According to HSE06, Nb5W4Mo in P4/mmm (remark: without LO-TO splitting) has a highest phonon wavenumber at q = 0 (without LO–TO splitting) of 265 cm⁻¹. At the HSE06+D3 level, C6H2Ga2Cl2O4 in P-1 (+1.6% uniaxial strain along [100]) shows a maximum first-shell Cl–neighbour separation r_max of 2.123 Å and a mean transverse normal strain of -0.151 %. According to PBEsol+DMFT, Sc2CrNi9 in P4/mmm (+0.5% uniaxial strain along [001]) has a maximum dynamically screened moment of a d shell in the paramagnetic state of 1.672 μB, a maximum equal-time d-shell moment of 2.614 μB and a QP mass enhancement of 2.314. At the r2SCAN+rVV10 level, Zr4N2O5 in I4cm (+1% biaxial strain in the (110) plane) shows a ΔE vs. the undeformed cell of 2.988 meV/atom and a mean in-plane stress σ_∥ (positive = tensile) of 3.942 GPa.